Within HISS, a Si dangling bond (backed by two C and one N) with added Cl near the interface of nitrided SiO2 on 4H-SiC(11-20) (0.7 Å into the 4H-SiC from interface 2) (remark: one site in one model; the site was built around H, so may be tight; a lower structure may be missing; not checked against measurements) is found to have a binding energy of Cl relative to a free Cl atom (positive if bound), charge state 0 before and after binding of 3.97 eV, a BE vs. free Cl atom (EF at 4H-SiC VB edge, positive = bound) of 2.32 eV, a binding energy with respect to free atomic chlorine for a mid-gap Fermi level in 4H-SiC (positive means favourable) of 3.97 eV and an energy cost of removing the bound Cl as a free atom with EF at the conduction band edge of 4H-SiC of 3.53 eV. Within HISS, the oxygen vacancy with added chlorine near the interface between Si4O5N2 and (001) silicon (a-Si4O5N2 side of interface 1, d = 0.3 Å) (remark: one site in one model; its depth differs with its charge; not checked against measurements) is found to have a binding energy of Cl relative to a free Cl atom (positive if bound), charge state 0 before and after binding of 2.01 eV and a binding energy Eb with respect to a free Cl atom (EF at Si mid-gap, Eb > 0 if bound) of 2.01 eV. Within HISS, the Ge dangling bond backed by Si_2Ge, with added Cl, in the interface region of SiO2 on a strain-relaxed Si0.75Ge0.25(001) substrate (depth in Si0.75Ge0.25 = 0.9 Å, relative to interface 1) (remark: one site in one model; the site was built around H, so may be tight; a lower structure may be missing; not checked against measurements) is found to have a binding energy of Cl relative to a free Cl atom (positive if bound), charge state 0 before and after binding of 3.35 eV, a binding energy of Cl in the p-type limit (EF at the Si0.75Ge0.25 VBM, free-atom reference, positive if bound) of 3.35 eV, a Cl binding energy relative to the gas-phase atom (positive when bound, EF midway between the VBM and CBM of Si0.75Ge0.25) of 3.35 eV and a Cl binding energy relative to the gas-phase atom (positive when bound, electron chemical potential at the Si0.75Ge0.25 CBM) of 2.87 eV. an O vacancy plus Cl close to the interface between orthorhombic-phase Hf0.5Zr0.5O2(100) and amorphous Al2O3 (a-Al2O3 side of interface 1, d = 0.7 Å) was studied in HISS (remark: one site in one model; not checked against measurements), where its binding energy of Cl relative to a free Cl atom (positive if bound), charge state +1 before and after binding equals 3.03 eV and its binding energy (positive if bound) relative to a free Cl atom (Fermi level at the CBM of orthorhombic Hf0.5Zr0.5O2) equals 2.11 eV.